Simulation summary

Within HSE06, cesium peroxide (Cmce) is found to have a calculated E$_g$ (direct) of 3.117 eV.
Within LDA, the (010) face of scandium(III) telluride (P2$_1$/m) (8.1 Å film) is found to have a calculated E$_g$ (direct) of 1.052 eV.
A (010) film of Li2PbO3 (about 14 Å thick) was studied in PBEsol, where its calculated E$_g$ (direct) equals 1.211 eV.
Within HSEsol, the (110) face of PbBrI (Pnma) (10.0 Å film) is found to have a calculated E$_g$ (direct) of 3.424 eV.
A (11$\bar{2}$0) surface slab of Cs$_3$K$_2$AuAs$_2$ (about 9 Å thick (on the ordered crystal's own axes), with Cu for the outermost Au) was studied in HISS+SOC, where its calculated E$_g$ (direct) equals 0.702 eV.
Within HSE12s, antifluorite dimagnesium carbide is found to have a calculated E$_g$ (direct) of 2.344 eV.
Within PBEsol, Fr3OI (P63/mmc) is found to have a calculated E$_g$ (direct) of 1.416 eV.
The (11$\bar{2}$0) face of ordered In$_{1.5}$Al$_{0.5}$O$_3$ (P$\bar{6}$m2) (6.8 Å film) was studied in r²SCAN+rVV10, where its calculated E$_g$ (direct) equals 1.633 eV.
The (110) face of HgZnSSe (P222$_1$) (12.2 Å film) was studied in GLLB-SC, where its calculated E$_g$ (direct) equals 1.971 eV.
The (100) face of Lu$_2$TlF$_7$ (Cmmm) (13.7 Å film) was studied in HISS, where its calculated E$_g$ (direct) equals 7.119 eV.
Within HSEsol, BeZnS2 (Pmc21) is found to have a calculated E$_g$ (direct) of 4.334 eV and a directional harmonic mean hole mass ⟨1/m$_h$*⟩⁻¹ of 0.568 m_e.
The (010) face of Bi$_2$SSe$_2$ (Pnma) (4.1 Å film) was studied in HSE06, where its calculated E$_g$ (direct) equals 2.312 eV.
Within HSE06, the (100) face of ordered Cd$_{0.4}$Zn$_{0.6}$S (C2) (8.8 Å film) is found to have a calculated E$_g$ (direct) of 2.297 eV.
The (11-20) surface of CdInSbSe (R3m) (11.2 Å film) was studied in TASK, where its calculated E$_g$ (direct) equals 1.770 eV.
Within HISS, the (110) face of Sc$_2$InAlN$_4$ (P4mm) (6.7 Å film) is found to have a calculated E$_g$ (direct) of 3.041 eV.
Within HSE06+D3(BJ), a nanosheet of ordered ZrS$_{0.5}$Se$_{0.5}$Te (Pm, monoclinic) (1L nanosheet) is found to have a calculated E$_g$ (direct) of 0.420 eV.
The (001) face of alpha-LiAlSi$_2$O$_6$ (4.9 Å film) was studied in PBEsol, where its calculated E$_g$ (direct) equals 2.804 eV.
In the lab, bulk Cu2O (cubic, Pn-3m) shows a band gap of 2.17 eV (298 K). Within r²SCAN+D4, the (311) face of cuprous oxide (Pn$\bar{3}$m) (6.4 Å film) is found to have a calculated E$_g$ (direct) of 0.749 eV.
The (11$\bar{2}$0) face of CsCdTlCl$_6$ (P312) (13.6 Å film) was studied in HSE06, where its calculated E$_g$ (direct) equals 3.413 eV.
Within HSE06, the (11$\bar{2}$0) face of NaBC (P6$_3$/mmc) (8.4 Å film) is found to have a calculated E$_g$ (direct) of 1.876 eV.
An isolated sheet of MgTeMoO$_6$ (P2$_1$2$_1$2) (2 layers) was studied in HISS+SOC, where its calculated E$_g$ (direct) equals 4.885 eV and its directional harmonic mean hole mass ⟨1/m$_h$*⟩⁻¹ equals 2.822 m_e.
Within HSE06, the (010) surface of CsNa2H2F (Immm) (4.6 Å film) is found to have a calculated E$_g$ (direct) of 4.173 eV.
Experiment gives Ga0.8Al0.2As (alloy, F-43m) a band gap of 1.7 eV (film, host layers of quantum well solar cell). Within HSE06, the (100) face of ordered Ga$_{0.8}$Al$_{0.2}$As (I$\bar{4}$) (18.0 Å film) is found to have a calculated E$_g$ (direct) of 1.649 eV.
The (110) face of AuSnSb$_2$ (I$\bar{4}$2d) (9.0 Å film) was studied in TASK (remark: doubtful: the gap is so narrow that the bands may be crossed or inverted), where its calculated E$_g$ (direct) equals 0.074 eV.